DFT results

We ran PBEsol on Y2Fe3RuGe4 (#21) and found that its mean density of states in a window of roughly ±0.2 eV centred on EF is 0.917 states/eV per atom, its spin polarization near EF is -41.05 % and its maximum site-projected spin moment is 0.882 μ_B.
We ran PBEsol on ScCu2O4 (#88) and found that its mean density of states in a window of roughly ±0.4 eV centred on EF is 0.444 states/eV per atom, its spin polarization near EF is 19.74 % and its maximum site-projected spin moment is 0.198 μ_B.
When lanthanum copper oxide (#64) (+2% isotropic strain within the (001) plane) is calculated with WC, the calculated energy band gap is 0.00 eV.
When ZrVNi2Si4 (#99) is calculated with PET-OMat-S (machine-learned potential) (remark: without LO-TO splitting), the highest phonon wavenumber at q = 0 (without LO–TO splitting) is 388 1/cm.